Q: What does DFT (r2SCAN) give for wurtzite AlN with Zn on 4.17% of the cation sites and Ti on 4.17% of the cation sites (stress-free, one quasi-random Al44Zn2Ti2N48 cell) (remark: the same calculation in r2SCAN+rVV10 missed its lab check)?
A: The electromechanical coupling kt² is 6.6 %.

Q: What does HSE06-D3//r2SCAN+rVV10 give for pyridine adsorbed on a free monolayer of WSe2 (0.66 intact molecules per nm²) (remark: not checked against measurements)?
A: The adsorption energy (negative if bound) is -0.69 eV.

Q: What does ωB97X-D3(BJ) give for the gas-phase ligand-exchange TS for TiF₄ + BCl₃ → TiClF₃ + BCl₂F (via the spin-singlet route)?
A: The magnitude of the imaginary frequency is 196 cm-1 and the total Hirshfeld charge on the first reactant's atoms is -0.01 e.

Task: estimate the DFT (r2SCAN) result for lanthanum-doped wurtzite Al₀.₇₅Sc₀.₂₅N (8.33% of cation sites) ((0001) thin film, +1% epitaxial strain, one Al₃₂Sc₁₂La₄N₄₈ SQS supercell, lowest unconstrained path found for ferroelectric switching of 48 f.u.) (remark: not checked against measurements).
Answer: switching barrier 53.4 meV per formula unit

Q: What does r2SCAN ΔSCF give for an O atom (of a hydroxyl; neighbours In at 2.15 Å (which has 6 O), In at 2.27 Å (5 O), In at 2.48 Å (6 O); H at 0.969 Å; 0.97 Å from the defect) at interstitial H (charge -1; as a hydroxyl; nearest metals In at 2.6 Å, Ga at 2.7 Å, In at 2.7 Å, In at 2.7 Å and In at 2.8 Å) in amorphous In-Ga-Zn-O (In:Ga:Zn = 10:1:1) (remark: a learned potential made the glass; it may ionize in a larger cell; metals trap two of the electrons, and in HSE06 such forms are almost never as stable as charge +1; without the cell's charged background, about 0.2 eV higher per unit of positive charge)?
A: The core-level O 1s binding-energy shift (relative to its element's mean in the defect-free film) is 1.72 eV.

Q: What does ωB97M-V//ωB97X-D3(BJ) give for the gas-phase dissociation In(NEtMe)2⁺ → In(NEtMe) + NEtMe⁺ (rearranged) (remark: not checked against measurements; the ion is at best metastable)?
A: The dissociation energy at 0 K is -0.19 eV.

Q: What does PBE0-D3(BJ) give for the gas-phase reaction AlEt2Cl + HF → AlEtFCl + C2H6?
A: The reaction enthalpy at 298 K is -180.7 kJ/mol and the reaction entropy at 298 K and 1 bar is 8 J/(mol K).

Q: What does transition-state theory on HSE06-D3(BJ)//r2SCAN+rVV10 with a ωB97M-V cluster correction give for the etch step (*O)3SiH + HCl(g) → (*O)3SiCl + H2(g) (HCl replacing H) on α-cristobalite SiO₂ cut along the (101) plane and hydroxylated to 4.9 Q³ Si–OH groups per nm² (1.63 nm² surface cell) (remark: r2SCAN+rVV10 missed its lab check on barriers)?
A: The log10 of the rate of crossing the barrier in s⁻¹ (from the gas at 1 Torr, per free site, 25 °C) is -22.3, the log10 of the rate of crossing the barrier in s⁻¹ (from the gas at 1 Torr, per free site, 250 °C) is -11.6, the log10 of the rate of crossing the barrier in s⁻¹ (from the gas at 1 Torr, per free site, 600 °C) is -5.8, the log10 of the rate constant of crossing the barrier in s⁻¹ (from the adsorbed state, 25 °C) is -20.0, the log10 of the rate constant of crossing the barrier in s⁻¹ (from the adsorbed state, 250 °C) is -6.2 and the log10 of the rate constant of crossing the barrier in s⁻¹ (from the adsorbed state, 600 °C) is 1.2.

Q: What does HSE06 on r2SCAN geometries give for a Zn atom (bonded to 3 O; to 4 O without the defect; 2.14 Å from the defect) at an O vacancy (charge 0; the missing O was bonded to 1 In and 3 Zn; nearest metals In at 1.4 Å, Zn at 1.7 Å, Zn at 2.1 Å, Zn at 2.4 Å and Ga at 3.7 Å) in amorphous InGaZnO₄ quenched at 270 K/ps (remark: such values missed their lab check; a learned potential made the glass)?
A: The quadrupole coupling C_Q of ⁶⁷Zn is 41.2 MHz.

Q: What does B3LYP-D4/C-PCM with no outer waters give for Mn(NH₂OH)₂(H₂O)₄²⁺ (aq) (octahedral, sextet, ligand bound by 1 O on N and 1 amine N, protonated at O on N and amine N; ligand, in any protonation state: hydroxylamine)?
A: The highest harmonic wavenumber is 3830 cm-1.

Q: What does transition-state theory on HSE06-D3(BJ)//r2SCAN+rVV10 give for the etch step *Al + *NH2 + HF(g) + NH3(g) → *Al-F + NH3(g) + NH3(g) (HF turning NH2 into NH3, with NH3 as the proton's relay) on AlN(0001) with a mixed 3:1 NH₂:NH₃ termination covering all outermost Al atoms (1.00 nm² surface cell) (remark: not checked against measurements; the polar slab has an unscreened field)?
A: The log10 of the rate constant of crossing the barrier in s⁻¹ (from the adsorbed state, 25 °C) is -15.1, the log10 of the rate constant of crossing the barrier in s⁻¹ (from the adsorbed state, 250 °C) is -3.6 and the log10 of the rate constant of crossing the barrier in s⁻¹ (from the adsorbed state, 600 °C) is 2.5.

Task: estimate the rev-vdW-DF2//r2SCAN+rVV10 result for the reaction H(g) + H* → H2(g) (abstraction by a radical) at a surface C atom on H-covered diamond(001)-2×1 (1.01 nm² surface cell) (remark: not checked against measurements).
Answer: adsorption energy before reaction (negative if bound) -0.10 eV, reaction energy (from the separated reactants to the separated products) -0.12 eV, reaction energy (from the separated reactants to the adsorbed products, before desorption) -0.19 eV and desorption energy of the gaseous product 0.08 eV

Task: estimate the transition-state theory on rev-vdW-DF2//r2SCAN+rVV10 result for ZrCl4 adsorbed on a full inhibitor layer of aniline (bound by aniline → C6H6N* + ½ H2; 2.0 per nm²), less one molecule per cell, on bare (110) face of tungsten (10 Pa gas pressure, 1.48 nm² cell) (remark: not checked against measurements; with estimated vibrations).
Answer: log10 of the equilibrium fractional coverage by the intact molecule, ignoring reactions (250 °C) 0.0

Task: estimate the hybrid DFT (HSE06) result for an O atom (bonded to 1 H at 0.97 Å and 3 Al at 1.91 to 1.98 Å; bonded to the added H; 1.8 Å into the amorphous Al2O3 from the interface) at interstitial H (charge +1; 1.1 Å into the amorphous Al2O3 from the interface) in a stack of a-Al₂O₃-coated a-InGaZn₄O₇ (remark: one small model of the interface).
Answer: intrinsic-atomic-orbital (IAO) charge of O (ground state) -0.73 e

Task: estimate the hybrid DFT (HSE06) result for an O₂Si≡Si• centre near the SiO₂/Si(001) interface, model 2 (0.9 Å deep in a-SiO₂, measured from interface 1) (remark: one site in one model; one charge is only metastable; the defect moves or rebonds away from this site; a nearby site is lower; a lower state of another sort isn't counted; this method missed its lab check; includes rebonding).
Answer: mass-weighted displacement ΔQ between the charge states (+1/-1) 12.3 amu^½ Å

Task: estimate the r2SCAN+rVV10//rev-vdW-DF2 result for the reaction Mo(C6H6)(CO)3* → Mo(cyclo[CCHCHCHCHCH])(CO)3* + H* on Mo(110) precovered with 11.4 O per nm² (1.75 nm² cell) (remark: the same calculation in rev-vdW-DF2 missed its lab check on clean surfaces' barriers; the layer rearranges into a higher form than its reference, and a lower one may exist; the layer has a lower arrangement that the search missed).
Answer: activation barrier from the adsorbed reactant 1.98 eV

Q: What does rev-vdW-DF2 give for Co(cyclo[CCHCHCHCH]) adsorbed on Al/Co-terminated CoAl(110)?
A: The shortest bond from adsorbate Co to surface Co is 2.17 Å, the shortest bond from adsorbate Co to surface Al is 2.56 Å, the shortest bond from adsorbate C to surface Co is 1.92 Å, the longest Co-C bond length within the adsorbate is 2.11 Å and the longest C-C bond length within the adsorbate is 1.46 Å.

Q: What does HSE06 on r2SCAN geometries give for an O atom (bonded to 3 In and 1 Zn at 1.98 to 2.34 Å) in amorphous In-Zn oxide (In:Zn = 1:1) (defect-free, quenched sample 4) (remark: such values missed their lab check; a learned potential made the glass)?
A: The quadrupole coupling C_Q of ¹⁷O is 2.95 MHz.

Q: What does r2SCAN ΔSCF on r2SCAN+rVV10 geometries give for a Hf atom (in Cl3Hf; bonded to 3 Cl, and to 2 N of the surface) of the adsorbed product of the step N-H* + HfCl4 → N-HfCl3* + HCl on GaN(101̄0) with one NH₂ adsorbed at each top-layer Ga site and one H at each top-layer N site (adsorption density 1.01 nm⁻²) (remark: not checked against measurements; the product may have lower forms; less sure for a transition metal in a compound)?
A: The core-level Hf 4f7/2 binding-energy shift (relative to Hf bonded to 4 Cl in gaseous HfCl4) is -3.74 eV, the initial-state part of the Hf 4f7/2 shift (relative to Hf bonded to 4 Cl in gaseous HfCl4) is -2.44 eV and the final-state (screening) part of the Hf 4f7/2 shift (relative to Hf bonded to 4 Cl in gaseous HfCl4) is -1.30 eV.

Q: What does LAK on r2SCAN geometries give for a Zn atom (bonded to 4 O; 3.62 Å from the defect) at interstitial H (charge +1; as a hydroxyl; nearest metals Zn at 2.5 Å, In at 2.6 Å, Ga at 2.7 Å, In at 2.8 Å and Zn at 2.9 Å) in amorphous In-Ga-Zn-O (In:Ga:Zn = 1:1:4) (remark: such values missed their lab check; a learned potential made the glass)?
A: The quadrupole coupling C_Q of ⁶⁷Zn is 25.8 MHz.

Q: What does transition-state theory on rev-vdW-DF2//r2SCAN+rVV10 give for HfCl4 adsorbed on a full inhibitor layer of pyridine (bound by pyridine → C5H4N* + H*; 3.8 per nm²), less one molecule per cell, on bare C54 TiSi₂(001) surface (1.57 nm² supercell) (remark: not checked against measurements; the slab has a lower form; with estimated vibrations)?
A: The Arrhenius activation energy of molecular desorption (250 °C) is 0.72 eV, the log10 of the rate constant of molecular desorption in s⁻¹ (150 °C) is 9.0, the log10 of the rate constant of molecular desorption in s⁻¹ (250 °C) is 10.7 and the log10 of the rate constant of molecular desorption in s⁻¹ (350 °C) is 11.8.

Task: estimate the PBE0-D3(BJ)//ωB97X-D3(BJ) result for the removal of H₂O from gaseous Co(CO)₂(NO)(OH₂) to leave Co(CO)₂(NO) (remark: not checked against measurements).
Answer: bond dissociation energy at 0 K 0.52 eV

Q: What does RPBE on rescaled r2SCAN geometries give for a pair of substitutional fluorine (replacing copper) and interstitial hydrogen atoms in Cu (No. 225) (108-site supercell, pair distance 4.36 Å, no shared host neighbors, H coordinated to 6 Cu) (remark: not checked against measurements)?
A: The binding energy (positive if they attract) is -0.011 eV.

Task: estimate the RPBE on r2SCAN+rVV10 geometries result for the short-circuited ZrN(111)/Pca2_1-HfO₂(001)/ZrN(111) heterostructure with each electrode terminated by its N plane (monodomain film of 8 cation layers, rocksalt ZrN electrodes strained to the film lattice, sharp interfaces, P relative to cubic fluorite) (remark: not checked against measurements; the electrode is strained by up to 6.9%; an electrode reconstructed).
Answer: out-of-plane electric field in the film (negative if it opposes the polarization) 6.6 MV/cm

Task: estimate the ωB97M-V without VV10//ωB97X-D3(BJ) result for gaseous AcOEt (name: ethyl acetate).
Answer: dipole moment 2.06 D and mean static electronic polarizability 8.80 Å³

Q: What does ωB97M-V//r2SCAN+rVV10 give for the reaction Mo(CO)6 → Mo(CO)5* + CO at a full inhibitor layer of benzenethiol (bound by PhSH + OH* → C6H5S* + H2O; 2.7 per nm²) on non-crystalline Al₂O₃ with 7.2 surface OH groups per square nanometer (1.11 nm² supercell) (remark: not checked against measurements; one patch of a glass that a learned potential made; the slab has a lower form)?
A: The reaction energy (from the separated reactants to the adsorbed products) is 1.44 eV and the reaction energy (from the separated reactants to the separated products) is 1.00 eV.

Task: estimate the LAK on r2SCAN geometries result for an O atom (neighbours Ga at 1.86 Å (which has 4 O), In at 2.11 Å (5 O), In at 2.12 Å (6 O); 3.4 Å from the defect) at an O vacancy holding one H (charge -1; as H on metal; the missing O was bonded to 3 In and 1 Ga; nearest metals Ga at 1.6 Å, In at 2.3 Å, In at 2.6 Å, In at 3.0 Å and In at 3.6 Å) in amorphous oxide of In and Ga in the atomic ratio 3:1 (remark: such values missed their lab check; a learned potential made the glass; it may ionize in a larger cell; metals trap two of the electrons, and in HSE06 such forms are almost never as stable as charge +1).
Answer: quadrupole coupling C_Q of ¹⁷O 4.26 MHz and field-gradient asymmetry η 0.41

Q: What does PBEsol ΔSCF on r2SCAN geometries give for a N_O-v_O pair in rutile GeO₂ (No. 136) (charge -1, atom: O with 3 Ge at 1.83 to 1.91 Å, 2.5 Å from the defect) (remark: such values missed their lab check)?
A: The core-level O 1s binding-energy shift (relative to the perfect crystal) is -0.83 eV.

Task: estimate the DFT (LDA) result for antipolar orthorhombic Pbca ZrO₂ with a silicon cation fraction of 6.25% (on a (111) polar-phase template at -1% epitaxial strain, in its own energetically favored orientation, one Zr₃₀Si₂O₆₄ quasirandom configuration) (remark: not checked against measurements).
Answer: energy relative to the polar Pca21 film 11.5 meV per formula unit

Task: estimate the LC-ωPBE-D3(BJ)/SMD//B3LYP-D4 result for Ta–O bond cleavage in TaO(OH)₂-OTaO(OH)₂ (a cluster model of Ta₂O₅) by HF₂⁻ in aqueous solution (3 extra explicit H2O, [etchant] = 1 M, incoming ligand coordinates to the metal first) (remark: this method missed its lab check; includes the metal's uptake of water; the metal may hold too few waters; forms with a further bridge, which can be much lower, were left out).
Answer: Gibbs energy of the reactant complex relative to the separated reactants (25 °C) -42.9 kJ/mol, Gibbs energy of the first transition state relative to the separated reactants (Ta-F forms and H transfer, 25 °C) -23.0 kJ/mol, Gibbs energy of the first intermediate relative to the separated reactants (with the bond whole and a new group other than water on the metal, 25 °C) -95.9 kJ/mol, Gibbs energy of the second transition state relative to the separated reactants (Ta-F forms and H transfer, 25 °C) -79.8 kJ/mol, Gibbs energy of the second intermediate relative to the separated reactants (with the bond whole and a new group other than water on the metal, 25 °C) -156.8 kJ/mol and Gibbs energy of the third transition state relative to the separated reactants (2 H transfers, 25 °C) -100.3 kJ/mol

Task: estimate the HISS result for As on Si's site next to Se on Si's site in diamond cubic Si (Fd-3m) (net spin 0 μB at charge +1 and 1 μB at charge 0) (remark: such values missed their lab check).
Answer: relaxation energy (charge +1, from the geometry of charge 0) 0.03 eV, Huang Rhys factor (charge +1, from the geometry of charge 0) 1.5, effective phonon energy (charge +1, along the +1/0 configuration coordinate) 24 meV, relaxation energy (charge 0, from the geometry of charge +1) 0.03 eV, Huang Rhys factor (charge 0, from the geometry of charge +1) 1.4 and effective phonon energy (charge 0, along the +1/0 configuration coordinate) 23 meV

Q: What does ωB97M(2)//PBE0-D3(BJ) give for the gas-phase reaction W(NtBu)2(NEt2)2 → W(NtBu)2(NEt2) + NEt2 (remark: not checked against measurements)?
A: The bond dissociation enthalpy at 298 K is 364.0 kJ/mol.